Computed values

| compound | symmetry | case | method | DOS within ~0.4 eV of E_F [states/eV per atom] |
|---|---|---|---|---|
| Rh₅Sc₆Ge | Immm, orthorhombic | - | hybrid DFT (HSE06) | 0.342 |
| Ta3NbV2C6 | P4mm | Hf substituting for V (site 1 of 2), 1 in 8 | r²SCAN-L | 0.409 |